DFT results

Within DD-PBE0 on HSE06 geometries, a Zn-on-Ge substitution in argutite (GeO2) (charge -1, spin 1/2, about D2h symmetry, nucleus: Ge with 6 O at 1.87 to 1.91 Å, 5.32 Å from the atom with the most spin, mean of 4 alike) is found to have a C_Q(⁷³Ge) of 17.8 MHz and an atomic spin population (Voronoi partitioning) of 0.000 electrons.